DFT results

Crystal & Symmetry & Case & Method & Volume per atom [Å³/atom] \\
\hline
Cr$_{0.25}$Mo$_{0.75}$Te$_{2}$ & P6$_{3}$/mmc & random-alloy phase & r2SCAN+rVV10 & 26 \\
Rh$_{0.5}$Ir$_{0.5}$Si & Pnma & random-alloy phase & DFT (r2SCAN) & 14 \\